DFT results

Calculations on the reaction Ru(CH2CHCHCH2)(PhEt)(g) + 32/3 O3(g) → Ru(s) + 12 CO2(g) + 8 H2O(g) (PhEt: ethylbenzene) with RPBE//rev-vdW-DF2 (remark: this method missed its lab check, putting depositions too far uphill) yield a reaction energy (electronic) of -81.73 eV, a free energy of reaction, ΔG_r, at 200 °C and a partial pressure of 1 bar for each gas of -86.82 eV, a free energy of reaction, ΔG_r, at 300 °C and a partial pressure of 1 bar for each gas of -87.98 eV and a free energy of reaction, ΔG_r, at 400 °C and a partial pressure of 1 bar for each gas of -89.12 eV. Calculations on the reaction Co(iPr-dad)2(g) + 2 SiH4(g) → CoSi2(s) + 2 iPr-dad(g) + 4 H2(g) (iPr-dad: 1,4-diisopropyl-1,4-diazabutadiene) with r2SCAN+rVV10//rev-vdW-DF2 (remark: this method missed its lab check, putting depositions too far uphill) yield a reaction energy (electronic) of -0.68 eV, a free energy of reaction, ΔG_r, at 200 °C and a partial pressure of 1 bar for each gas of -2.72 eV, a free energy of reaction, ΔG_r, at 300 °C and a partial pressure of 1 bar for each gas of -3.10 eV and a free energy of reaction, ΔG_r, at 400 °C and a partial pressure of 1 bar for each gas of -3.50 eV. Calculations on the reaction Co(EtCp)2(g) + 5 (CH3)3CNH2(g) → Co(s) + 5 CH3C(CH2)NH2(g) + 19/2 C2H4(g) with RPBE//rev-vdW-DF2 (remark: this method missed its lab check, putting depositions too far uphill) yield a reaction energy (electronic) of 8.08 eV, a free energy of reaction, ΔG_r, at 200 °C and a partial pressure of 1 bar for each gas of 0.24 eV, a free energy of reaction, ΔG_r, at 300 °C and a partial pressure of 1 bar for each gas of -1.22 eV and a free energy of reaction, ΔG_r, at 400 °C and a partial pressure of 1 bar for each gas of -2.66 eV. With rev-vdW-DF2, we obtain for the reaction 7 Al(CH3CH(CH2)CH3)3(g) + ZrCl4(g) → ZrAl3(s) + 4 Al(CH3CH(CH2)CH3)2Cl(g) + 13 CH3C(CH2)CH3(g) + 13/2 H2(g) (remark: this method missed its lab check, putting depositions too far uphill) a reaction energy (electronic) of 7.74 eV, a free energy of reaction, ΔG_r, at 200 °C and a partial pressure of 1 bar for each gas of -5.11 eV, a free energy of reaction, ΔG_r, at 300 °C and a partial pressure of 1 bar for each gas of -7.40 eV and a free energy of reaction, ΔG_r, at 400 °C and a partial pressure of 1 bar for each gas of -9.70 eV.